Task: estimate the PBE result for GePb$_{2}$Sn (space group #160).
Answer: bulk modulus 33 GPa

Q: What does PBEsol give for SrAl$_{2}$TiO$_{6}$ (strontium aluminum titanium oxide) (space group #123)?
A: The bulk modulus is 198 GPa.

Task: estimate the PBE result for MgCu2-type Al$_{2}$Lu (on the lattice of ScAl2).
Answer: bulk modulus 108 GPa

Q: What does CHGNet 0.3.0 (machine-learned potential) give for wurtzite aluminum arsenide (on the lattice of GaAs)?
A: The bulk modulus is 58 GPa.
In the lab, unstrained AlAs (zincblende, F-43m) shows a bulk modulus of 77 GPa.

Q: What does PBE give for wurtzite gallium nitride (on the lattice of AlN)?
A: The bulk modulus is 260 GPa.
When unstrained GaN (wurtzite, P63mc) is measured, the bulk modulus is 203 GPa.

Task: estimate the LDA result for HfTiN$_{2}$ (hafnium titanium nitride) (space group #123) (on the lattice of HfZrN2).
Answer: bulk modulus 191 GPa

Q: What does r2SCAN give for Ba$_{3}$SnHf$_{2}$O$_{9}$ (barium tin hafnium oxide) (space group #123)?
A: The bulk modulus is 167 GPa.

Q: What does PBE give for HfO$_{6}$Se$_{2}$ (space group #14)?
A: The bulk modulus is 28 GPa.

Q: What does MACE-MPA-0 (machine-learned potential) give for AsGa$_{3}$InN$_{3}$ (space group #38)?
A: The bulk modulus is 91 GPa.

Q: What does PET-OMAD-S (machine-learned potential) give for Sr2ScVO6 (space group P4/mmm)?
A: The bulk modulus is 156 GPa.

Task: estimate the PBEsol result for zinc-blende cadmium selenide (space group #216).
Answer: bulk modulus 52 GPa
As measured, CdSe (P63mc) has a bulk modulus of 53 GPa.

Q: What does PBEsol give for SSn$_{2}$Te (space group #123)?
A: The bulk modulus is 53 GPa.